DFT results

With r²SCAN, we obtain for SiC (P3m1, trigonal) (+3% equibiaxial strain in (11-20)) a total energy per atom referenced to zero strain of 32.17 meV per atom and a mean in-plane normal stress in the tension-positive convention of 15.83 GPa.